First-principles data

- Si: silicon with 1 C, 2 O and 1 H added, and 1 Si removed, structure 6a1e96: DFT (r2SCAN) energy difference ΔE with respect to the starting configuration -1.77 eV